DFT results

At the HSE06 ΔSCF on r²SCAN+rVV10 geometries level, an Al atom (in CH3AlClO3; bonded to O and Cl, and to 3 O of the surface) of the adsorbed product of the step O-AlMeCl* + O3 → O-AlCl(OOOMe)* (earlier: AlMe2Cl monomer binds at O-H and loses Me as CH4) on hydroxyl-terminated α-Al₂O₃(0001) at a bridging OH coverage of 15.3 nm⁻² (adsorption density 0.73 nm⁻²) (remark: its lab check passed, but had no case like this; its calibration, in a metal, may not carry over; the product may have lower forms) shows an Al 2p3/2 binding energy (referenced to the vacuum level of the adsorbate-free surface, calibrated to one measured line) of 78.40 eV.
According to r²SCAN ΔSCF on r²SCAN+rVV10 geometries, a surface Al atom (bonded to 9 Al, and to O of the adsorbate; 0.1 Å above the adsorbate-free surface's top heavy atom) beside reacted RuO4 (split into O3Ru (on Al) and O (on Al)) on bare Al(111) surface (adsorption density 0.91 nm⁻²) (remark: its lab check passed, but had no case like this; other products may be lower) has an Al 2p3/2 core-level binding energy relative to E_F (calibrated against one experimental peak) of 73.18 eV, an Al 2p3/2 core-level shift with respect to the substrate line of 0.53 eV, an Al 2p3/2 BE shift from the substrate line (initial-state part only) of 0.49 eV and an Al 2p3/2 core-level shift from the substrate line (final-state part only) of 0.04 eV.
According to HSE06 ΔSCF on r²SCAN+rVV10 geometries, a surface Al atom (bonded to 3 N and F; 1.8 Å below the adsorbate-free surface's top heavy atom) beside intact adsorbed WF6 on AlN (0001) face with adsorbed fluorine (F/top-layer Al atomic ratio = 0.75) (adsorption density 1.00 nm⁻²) (remark: its lab check passed, but had no case like this; the slab has an unscreened polarization field; the slab's own field lowers the top's lines by roughly 0.55 eV against the substrate's; its calibration, in a metal, may not carry over; a bond of the surface opens) has an Al 2p3/2 binding energy (referenced to the vacuum level of the adsorbate-free surface, calibrated to one measured line) of 80.99 eV.